DFT results

A neutral Sn antisite on the Te site (SnTe) (next to 2 Hg, 1 Pb and 3 Sn) in triclinic Pb2Sn3HgTe6 (lead tin mercury telluride) (P-1) (36 atoms/cell) was studied in MS-PBEl, where its density of states N(E) averaged over approximately E_F ± 0.4 eV equals 0.298 states/eV per atom.

Within MS-B86bl, a neutral Mg antisite on the Sr site (MgSr) (site 1 of 2) in monoclinic intermetallic Sr3Mg3Ga8 (C2/m) (28 atoms/cell) is found to have a density of states N(E) averaged over approximately E_F ± 0.4 eV of 0.325 states/eV per atom.

HfRh6Al5 (Cmmm) was studied in DFT-PBEsol, where its density of states N(E) averaged over approximately E_F ± 0.4 eV equals 0.383 states/eV per atom.

A substitutional Sc impurity at the Sn site (ScSn) in tetragonal intermetallic ZnSnBi2 (I-42d) (1 out of 8) was studied in HSEsol, where its density of states N(E) averaged over approximately E_F ± 0.4 eV equals 0.187 states/eV per atom.

Within r2SCAN+rVV10, the neutral Y vacancy (VY) (16-fold site) in triclinic intermetallic Y4Ni2InSn4 (P-1) (33 atoms/cell) is found to have a density of states N(E) averaged over approximately E_F ± 0.4 eV of 0.492 states/eV per atom.

BaGaGeSb3 (P21/m) was studied in DFT (r2SCAN), where its density of states N(E) averaged over approximately E_F ± 0.4 eV equals 0.169 states/eV per atom.

Within r2SCAN+rVV10, a substitutional Ta impurity at the Ti site (TaTi) (next to 8 Ga and 4 Ti) in orthorhombic intermetallic Ti3Ga5 (Pmmm) (1 out of 12) is found to have a density of states N(E) averaged over approximately E_F ± 0.4 eV of 0.436 states/eV per atom.

Within optPBE-vdW, a neutral Mg antisite on the Ni site (MgNi) in trigonal intermetallic MgLaNi2Ga2 (P-3m1) (24 atoms/cell) is found to have a density of states N(E) averaged over approximately E_F ± 0.4 eV of 0.626 states/eV per atom.